Computed values

crystal, method, remark, enthalpy of dissociation at 298 K [kJ mol⁻¹]
gas-phase reaction [CuF]2 → 2 CuF, r²SCAN-D4//PBE0-D3(BJ), not checked against measurements, 210.4